formula, symmetry, case, method, result
Mo2Si3C5, R3m, -1% [0001] uniaxial strain, DFT-HSE06, "density of states N(E) averaged over approximately EF ± 0.2 eV 0.216 states/eV per atom; energy difference ΔE with respect to the unstrained lattice 1.507 meV/atom; σ (uniaxial, tension positive) -4.455 GPa"
BaY, P6_3/mmc, -, WC, density of states N(E) averaged over approximately EF ± 0.2 eV 1.501 states/eV per atom